formula & system & method & out-of-plane strain normal to (001) [%] \\
\hline
stannite Cu2ZnGeTe4 & +0.8% isotropic strain within the (001) plane & DFT-LDA & -0.977 \\